Relaxed structures from a DFT study of Zn on Al's site at the As core of the 30° Shockley partial in AlAs (F-43m)

They can include metastable forms and reference structures, such as a clean host or a free molecule. Learned potentials proposed many of the starting structures, and made any amorphous part.

The defect in the dipole's cell (Al287As288Zn, charge +1), relaxed in r2SCAN:
576
Lattice="21.4726 -19.6914 0.9582 20.3661 19.6914 -0.876 0 0 16.0645" pbc="T T T"
As 12.512 9.413 -0.377
Al 14.847 10.223 -0.261
Al 28.767 10.244 -0.311
As 17.212 6.136 -0.207
As 24.181 6.134 -0.169
Al 19.533 6.948 -0.171
Al 26.486 6.959 -0.221
As 19.511 9.407 -0.189
As 26.463 9.409 -0.23
Al 21.83 10.223 -0.181
As 14.875 12.694 -0.241
Al 17.21 13.505 -0.164
Al 24.148 13.5 -0.177
As 21.94 2.855 -0.086
Al 24.241 3.68 -0.106
As 21.833 12.681 -0.15
As 17.273 15.97 -0.082
As 24.171 15.957 -0.102
Al 19.611 16.804 -0.053
Al 15.207 0.397 0.046
Al 22.063 0.4 0.04
As 12.983 -0.472 0.118
Al 26.905 -2.874 0.24
Al 13.024 -2.898 0.291
As 29.339 -6.959 0.388
As 31.687 -3.609 0.387
Al 10.745 -6.292 0.466
Al 31.666 -6.107 0.48
As 10.785 -3.89 0.476
As 8.403 -7.012 0.594
Al 6.107 -2.899 0.71
Al 34.045 -2.859 0.804
As 6.131 -0.431 0.864
As 41.263 -0.421 1.047
Al 3.904 0.443 0.958
Al 38.969 0.417 1.099
As 34.247 -0.394 1.166
As 4.236 2.886 1.202
Al 6.605 3.677 1.265
As 6.654 6.141 1.372
Al 34.575 3.781 1.462
As 34.592 6.217 1.504
Al 9.002 6.926 1.55
As 11.435 2.806 1.647
Al 11.345 10.249 1.609
As 32.258 3.045 1.665
As 13.702 6.13 1.704
Al 29.947 7.018 1.661
As 29.94 9.456 1.678
As 9.587 -0.617 1.764
Al 13.754 3.663 1.77
Al 27.698 3.702 1.845
As 20.704 6.132 1.845
As 27.658 6.154 1.78
Al 16.03 6.946 1.785
Al 23.016 6.95 1.839
As 16.019 9.412 1.761
As 22.99 9.406 1.824
Al 18.346 10.224 1.816
Al 25.303 10.224 1.786
As 18.363 12.688 1.847
As 25.299 12.676 1.815
As 18.453 2.859 1.891
As 25.411 2.859 1.907
Al 20.765 3.676 1.91
Al 20.687 13.507 1.867
As 20.738 15.969 1.949
Al 23.061 16.803 1.931
As 30.123 -0.425 2.028
Al 11.794 0.383 2.032
Al 25.552 0.407 2.029
As 16.316 -0.416 2.103
As 23.258 -0.423 2.052
Al 18.61 0.407 2.063
Al 32.265 0.675 2.107
As 18.761 -16.815 2.19
Al 21.084 -15.984 2.157
As 21.146 -13.525 2.24
As 21.081 -3.691 2.184
Al 16.436 -2.869 2.213
Al 23.394 -2.878 2.192
Al 16.541 -12.675 2.299
Al 23.474 -12.709 2.25
As 16.535 -10.227 2.327
As 23.494 -10.247 2.281
Al 18.851 -9.414 2.282
Al 25.823 -9.437 2.326
As 18.825 -6.961 2.266
As 25.814 -6.972 2.301
Al 21.14 -6.147 2.252
As 14.145 -3.715 2.312
As 28.102 -3.69 2.286
Al 30.429 -2.866 2.338
Al 14.185 -6.163 2.352
Al 28.141 -6.158 2.373
Al 9.569 -3.008 2.399
As 30.494 -10.282 2.47
Al 11.895 -9.44 2.463
As 11.882 -7 2.496
As 32.838 -6.955 2.517
Al 7.242 -6.203 2.614
Al 35.182 -6.176 2.717
As 7.256 -3.757 2.67
Al 7.503 0.404 2.74
As 35.24 -3.705 2.796
Al 37.598 -2.896 2.893
As 2.827 -0.423 2.973
Al 0.542 0.421 3.02
As 37.817 -0.435 3.092
Al 35.547 0.412 3.154
As 7.818 2.819 3.264
As 35.682 2.875 3.425
Al 33.437 7.014 3.535
Al 10.195 3.578 3.59
As 10.18 6.068 3.587
As 12.511 9.409 3.64
Al 31.104 3.849 3.684
As 31.106 6.268 3.666
Al 12.509 6.927 3.689
Al 28.779 10.25 3.703
As 14.939 2.85 3.825
As 28.867 2.878 3.847
As 17.207 6.13 3.81
As 24.189 6.138 3.846
Al 19.53 6.946 3.846
Al 26.493 6.968 3.793
As 19.512 9.407 3.826
As 26.47 9.42 3.785
Al 14.845 10.223 3.758
Al 21.832 10.227 3.835
As 14.868 12.695 3.78
Al 24.164 13.511 3.838
As 21.946 2.857 3.928
Al 17.267 3.668 3.88
Al 24.245 3.683 3.908
As 21.845 12.688 3.865
Al 17.203 13.503 3.857
As 17.258 15.968 3.945
As 24.217 15.975 3.91
Al 28.958 0.417 4.026
Al 19.594 16.8 3.968
As 19.807 -0.42 4.063
As 26.686 -0.428 4.072
Al 15.08 0.4 4.072
Al 22.099 0.404 4.052
As 22.22 -16.811 4.161
Al 17.627 -15.977 4.215
Al 24.557 -15.985 4.174
As 17.613 -3.696 4.215
As 24.576 -3.699 4.221
Al 19.916 -2.874 4.185
As 12.744 -0.432 4.186
As 17.675 -13.52 4.291
As 24.627 -13.525 4.263
Al 19.995 -12.699 4.256
Al 26.965 -12.717 4.328
As 20.005 -10.241 4.287
As 26.994 -10.248 4.348
Al 15.381 -9.422 4.349
Al 22.327 -9.426 4.286
As 15.359 -6.976 4.343
As 22.308 -6.967 4.268
Al 24.631 -6.159 4.295
Al 17.666 -6.149 4.278
Al 12.961 -2.881 4.3
Al 26.893 -2.88 4.261
As 13.072 -10.245 4.439
As 29.34 -6.957 4.404
As 31.699 -3.614 4.401
Al 29.33 -9.439 4.454
Al 10.693 -6.142 4.49
Al 31.67 -6.112 4.495
As 10.647 -3.659 4.505
As 8.397 -6.993 4.61
Al 6.178 -2.898 4.721
Al 34.07 -2.884 4.8
As 6.427 -0.433 4.821
Al 4.092 0.411 4.94
As 41.207 -0.426 5.084
Al 38.924 0.42 5.142
Al 32.233 0.676 5.089
As 34.374 -0.436 5.154
As 4.266 2.869 5.208
Al 6.621 3.669 5.268
As 6.663 6.136 5.376
Al 34.588 3.777 5.455
As 34.595 6.214 5.522
As 32.28 3.024 5.649
Al 9.008 6.922 5.56
Al 11.346 10.25 5.625
As 11.394 2.785 5.698
As 13.693 6.114 5.726
Al 29.945 7.024 5.696
As 29.939 9.461 5.701
Al 13.739 3.644 5.806
Al 27.693 3.707 5.844
As 27.656 6.158 5.796
Al 16.025 6.937 5.804
As 16.017 9.404 5.775
As 22.99 9.405 5.839
Al 18.345 10.22 5.831
Al 25.302 10.22 5.802
As 25.294 12.672 5.835
As 18.461 2.86 5.906
As 25.408 2.86 5.924
Al 20.772 3.676 5.924
As 20.706 6.133 5.86
Al 23.018 6.95 5.852
As 18.366 12.683 5.86
Al 20.691 13.506 5.88
Al 23.069 16.808 5.933
As 30.24 -0.385 6.018
Al 18.622 0.406 6.042
As 20.746 15.968 5.956
As 16.33 -0.423 6.052
As 23.249 -0.425 6.086
Al 25.539 0.407 6.069
As 18.75 -16.813 6.211
Al 21.075 -15.981 6.178
As 21.082 -3.693 6.208
Al 16.441 -2.876 6.21
Al 23.394 -2.879 6.213
As 21.142 -13.522 6.258
Al 16.543 -12.677 6.316
Al 23.468 -12.7 6.269
As 23.493 -10.24 6.298
Al 18.852 -9.416 6.302
Al 25.823 -9.431 6.345
As 18.826 -6.962 6.29
As 25.818 -6.965 6.317
Al 14.19 -6.166 6.349
Al 21.141 -6.149 6.272
As 14.145 -3.715 6.286
As 28.117 -3.677 6.298
Al 30.444 -2.838 6.341
Al 11.663 0.384 6.264
As 16.537 -10.23 6.35
Al 11.896 -9.444 6.447
As 11.885 -7.004 6.445
Al 28.147 -6.148 6.388
As 30.496 -10.285 6.482
As 32.836 -6.954 6.536
Al 7.238 -6.214 6.642
Al 9.543 -3.01 6.637
Al 35.178 -6.168 6.74
As 7.234 -3.77 6.723
As 35.225 -3.693 6.83
Al 37.582 -2.885 6.917
As 2.866 -0.416 6.918
Al 0.573 0.421 6.991
Al 7.37 0.435 6.962
As 37.743 -0.419 7.135
Al 35.462 0.466 7.225
As 9.544 -0.606 7.258
As 7.783 2.857 7.301
As 35.665 2.908 7.452
Al 33.432 7.022 7.55
Al 10.176 3.598 7.639
As 10.173 6.082 7.606
Al 31.105 3.771 7.684
As 31.12 6.212 7.676
Al 12.507 6.931 7.71
As 12.512 9.412 7.655
Al 28.768 10.244 7.721
As 14.965 2.855 7.843
As 17.215 6.139 7.827
Al 26.487 6.96 7.811
As 19.512 9.409 7.844
As 26.464 9.41 7.802
Al 14.847 10.222 7.772
As 14.875 12.693 7.791
As 21.941 2.855 7.947
As 28.85 2.894 7.858
Al 17.281 3.682 7.896
Al 24.243 3.681 7.926
As 24.182 6.135 7.863
Al 19.536 6.95 7.862
Al 21.831 10.224 7.851
As 21.835 12.683 7.883
Al 17.21 13.505 7.869
Al 24.151 13.501 7.856
As 24.173 15.959 7.929
Al 29.031 0.458 7.996
As 17.273 15.97 7.95
Al 19.611 16.804 7.979
As 12.996 -0.461 8.146
As 19.766 -0.417 8.083
As 26.749 -0.417 8.076
Al 15.241 0.41 8.071
Al 22.068 0.401 8.072
As 22.231 -16.812 8.168
Al 17.622 -15.975 8.238
Al 24.568 -15.987 8.179
As 17.594 -3.69 8.233
As 24.587 -3.693 8.238
Al 19.901 -2.871 8.201
As 17.675 -13.518 8.311
As 24.631 -13.526 8.27
Al 19.995 -12.698 8.275
Al 26.97 -12.726 8.339
As 20.008 -10.24 8.305
Al 22.33 -9.425 8.304
As 22.314 -6.965 8.286
Al 24.636 -6.154 8.311
Al 17.655 -6.145 8.295
Al 13.023 -2.921 8.315
Al 26.905 -2.873 8.273
As 26.996 -10.255 8.361
Al 15.37 -9.417 8.365
As 15.343 -6.967 8.359
As 29.338 -6.958 8.419
As 31.686 -3.608 8.419
As 13.052 -10.223 8.457
Al 29.33 -9.44 8.467
Al 10.748 -6.299 8.5
Al 31.666 -6.107 8.512
As 10.782 -3.891 8.51
As 8.405 -7.011 8.627
Al 6.11 -2.899 8.746
Al 34.045 -2.858 8.836
As 6.155 -0.428 8.889
Al 3.917 0.442 8.988
As 41.263 -0.422 9.08
Al 38.969 0.417 9.132
As 34.247 -0.394 9.199
As 4.239 2.886 9.233
Al 6.607 3.679 9.308
As 6.655 6.144 9.403
Al 34.575 3.781 9.495
As 34.592 6.217 9.537
Al 9.003 6.931 9.582
Al 11.346 10.251 9.641
As 11.438 2.811 9.695
As 32.258 3.045 9.698
As 13.705 6.134 9.74
Al 29.948 7.02 9.694
As 29.941 9.458 9.71
As 9.61 -0.609 9.789
Al 13.759 3.668 9.819
As 27.659 6.155 9.812
Al 16.033 6.949 9.821
As 16.02 9.414 9.793
Al 18.347 10.226 9.849
Al 25.304 10.225 9.819
As 25.301 12.678 9.847
As 18.457 2.861 9.928
As 25.411 2.86 9.94
Al 20.768 3.677 9.943
Al 27.698 3.703 9.878
As 20.705 6.134 9.878
Al 23.018 6.951 9.871
As 22.992 9.407 9.856
As 18.364 12.689 9.879
Al 20.689 13.508 9.9
As 20.74 15.97 9.98
Al 23.064 16.804 9.964
As 16.317 -0.414 10.132
As 23.257 -0.423 10.086
As 30.123 -0.424 10.061
Al 11.816 0.39 10.099
Al 18.611 0.408 10.089
Al 25.552 0.407 10.063
Al 32.265 0.675 10.141
As 18.761 -16.815 10.222
Al 21.084 -15.984 10.19
As 21.081 -3.691 10.218
Al 16.437 -2.868 10.241
Al 23.394 -2.878 10.225
As 21.146 -13.525 10.273
Al 16.541 -12.675 10.332
Al 23.474 -12.708 10.284
As 23.494 -10.247 10.314
Al 18.851 -9.414 10.316
As 18.825 -6.96 10.301
As 25.814 -6.972 10.334
Al 21.141 -6.147 10.285
As 14.144 -3.711 10.34
As 28.102 -3.69 10.318
As 16.536 -10.227 10.361
Al 25.823 -9.437 10.36
Al 14.185 -6.16 10.38
Al 28.141 -6.158 10.405
Al 9.574 -3.006 10.442
Al 30.429 -2.866 10.371
As 30.494 -10.278 10.498
Al 11.895 -9.436 10.497
As 11.882 -6.995 10.533
As 32.839 -6.954 10.548
Al 7.244 -6.2 10.649
Al 35.183 -6.175 10.749
As 7.26 -3.753 10.703
As 35.24 -3.705 10.828
Al 7.514 0.416 10.777
Al 37.598 -2.896 10.925
As 2.836 -0.423 11.002
As 37.817 -0.435 11.124
Al 0.549 0.42 11.05
Al 35.547 0.412 11.186
As 7.83 2.828 11.296
As 35.683 2.875 11.458
As 10.179 6.084 11.611
Al 33.437 7.016 11.567
Al 10.214 3.595 11.658
Al 31.104 3.85 11.717
As 31.106 6.269 11.699
Al 12.509 6.933 11.727
As 12.513 9.415 11.672
Al 28.779 10.254 11.735
As 17.209 6.132 11.844
Al 26.493 6.969 11.825
As 26.471 9.421 11.817
Al 14.846 10.227 11.791
As 14.869 12.698 11.812
As 14.94 2.852 11.864
As 28.866 2.879 11.88
Al 17.262 3.67 11.916
Al 24.245 3.683 11.941
As 24.189 6.138 11.879
Al 19.531 6.948 11.878
As 19.513 9.409 11.859
Al 21.833 10.228 11.867
As 21.846 12.689 11.897
Al 17.205 13.505 11.889
Al 24.164 13.513 11.871
As 24.219 15.975 11.943
As 21.946 2.858 11.962
As 17.26 15.969 11.976
Al 19.595 16.801 12
As 19.8 -0.418 12.096
As 26.685 -0.428 12.105
Al 15.059 0.394 12.098
Al 22.094 0.404 12.085
Al 28.957 0.417 12.059
As 22.222 -16.811 12.192
Al 17.627 -15.977 12.248
Al 24.56 -15.986 12.207
As 17.608 -3.692 12.248
Al 19.911 -2.872 12.217
As 12.752 -0.415 12.219
As 17.676 -13.519 12.325
As 24.629 -13.525 12.295
Al 19.995 -12.698 12.289
As 20.005 -10.24 12.321
Al 22.327 -9.426 12.319
As 22.308 -6.967 12.301
Al 24.631 -6.159 12.328
Al 17.663 -6.144 12.31
As 24.576 -3.699 12.255
Al 26.893 -2.88 12.294
Al 12.96 -2.844 12.323
Al 26.967 -12.718 12.363
As 26.996 -10.249 12.38
Al 15.38 -9.416 12.381
As 15.356 -6.97 12.374
As 29.341 -6.957 12.436
As 31.7 -3.614 12.433
As 13.071 -10.243 12.472
Al 29.331 -9.439 12.486
Al 10.691 -6.122 12.526
Al 31.671 -6.112 12.528
As 8.4 -6.99 12.643
As 10.648 -3.64 12.551
Al 6.181 -2.897 12.758
Al 34.07 -2.884 12.832
As 6.436 -0.433 12.854
Al 4.101 0.41 12.972
As 41.21 -0.425 13.113
Al 32.232 0.676 13.12
As 34.374 -0.435 13.186
Al 38.926 0.421 13.173
As 4.268 2.868 13.239
Al 6.625 3.662 13.305
As 6.667 6.133 13.408
Al 34.588 3.778 13.486
As 34.595 6.214 13.554
Al 9.011 6.925 13.593
As 11.386 2.784 13.709
As 32.28 3.024 13.681
Al 29.944 7.026 13.728
As 29.939 9.462 13.733
Al 11.346 10.252 13.658
Al 13.698 3.643 13.83
As 13.697 6.119 13.757
As 27.656 6.158 13.829
Al 16.024 6.941 13.836
As 16.019 9.408 13.808
Al 25.301 10.219 13.835
As 18.457 2.86 13.939
Al 27.693 3.707 13.876
As 20.705 6.132 13.893
Al 23.017 6.949 13.885
As 22.989 9.403 13.872
Al 18.346 10.222 13.864
As 18.367 12.685 13.892
As 25.292 12.669 13.868
Al 20.691 13.507 13.912
As 30.24 -0.385 14.05
As 25.408 2.86 13.957
Al 20.767 3.675 13.957
As 20.746 15.969 13.988
Al 23.069 16.809 13.966
As 16.317 -0.417 14.087
As 23.245 -0.424 14.118
Al 18.608 0.405 14.075
Al 25.536 0.407 14.101
As 18.751 -16.813 14.243
Al 21.076 -15.981 14.21
As 21.078 -3.692 14.24
Al 16.427 -2.868 14.242
Al 23.391 -2.879 14.245
As 21.143 -13.522 14.289
Al 16.543 -12.675 14.348
Al 23.47 -12.701 14.301
As 23.494 -10.24 14.33
Al 18.851 -9.413 14.334
As 18.823 -6.96 14.322
As 25.819 -6.966 14.349
Al 21.139 -6.148 14.304
As 14.133 -3.705 14.315
As 28.118 -3.678 14.331
Zn 11.656 0.395 14.297
As 16.536 -10.226 14.382
Al 25.824 -9.432 14.377
Al 14.185 -6.152 14.38
Al 28.147 -6.149 14.421
Al 30.445 -2.838 14.373
As 30.496 -10.282 14.515
Al 11.895 -9.439 14.479
As 11.884 -7 14.476
As 32.837 -6.953 14.568
Al 7.235 -6.213 14.674
Al 9.532 -2.971 14.69
Al 35.178 -6.167 14.772
As 7.233 -3.775 14.757
As 35.226 -3.692 14.862
Al 37.583 -2.885 14.949
As 2.866 -0.416 14.947
Al 0.574 0.42 15.021
Al 7.381 0.412 15.012
As 37.744 -0.418 15.166
As 9.55 -0.588 15.31
Al 35.462 0.466 15.256
As 7.781 2.846 15.334
As 35.665 2.908 15.484
Al 10.181 3.594 15.63
As 10.169 6.084 15.641
Al 33.432 7.023 15.581
Al 31.105 3.771 15.715
As 31.12 6.212 15.708
Al 12.503 6.931 15.735
As 14.953 2.848 15.863
As 28.85 2.894 15.89
Al 17.264 3.676 15.924
Al 29.031 0.457 16.027
As 19.76 -0.416 16.116
As 26.748 -0.417 16.107
As 22.231 -16.812 16.2
Al 24.569 -15.988 16.21
Al 19.896 -2.87 16.233
Al 17.623 -15.974 16.269
As 17.675 -13.518 16.342
As 24.633 -13.527 16.301
Al 19.995 -12.697 16.306
As 20.008 -10.24 16.336
Al 22.33 -9.425 16.336
As 22.314 -6.965 16.317
Al 24.636 -6.154 16.343
Al 17.651 -6.141 16.327
As 17.588 -3.687 16.264
As 24.586 -3.693 16.269
Al 26.973 -12.728 16.369
As 26.997 -10.256 16.394
Al 15.368 -9.412 16.397
As 15.339 -6.961 16.39
As 13.051 -10.223 16.487
Al 29.331 -9.442 16.5
